Calculated properties

1. Zn2TeSe in R3m: the study of doping limits (r²SCAN, against HSE06's band edges) n-type dopability limit below the conduction-band minimum (CBM) -0.24 eV, VBM-referenced Fermi energy at the hole-doping limit -0.68 eV